Computed values

BeNaAs in P$\bar{6}$m2, no. 187 was studied in PET-MAD-S 1.6 (machine-learned potential), where its min. optical phonon freq. at Γ (imag. as negative) equals 128.9 cm-1.

Within HSE, Y$_3$LaTe$_4$F$_4$ in P2/m, no. 10 is found to have a maximum phonon frequency at Γ (simulation cell) of 394.6 cm-1.

Within r²SCAN, Mg$_3$Rb$_2$SiAs$_4$ in C222, no. 21 is found to have a relative permittivity ε$_r$ (electronic contribution, averaged over directions) of 6.257 and a directionally averaged long-wavelength refractive index of 2.501.

HfNa$_2$Cl$_2$Br$_4$ in C2/m, no. 12 was studied in r²SCAN, where its mass density equals 3.724 g/cm3, its average nearest-neighbour interatomic distance equals 2.593 Å, its lattice constant b equals 7.518 Å, its cell length c equals 6.964 Å, its conventional unit-cell parameter β equals 120.5 degrees and its mean Na-site bond distance (CN = 5) equals 2.966 Å.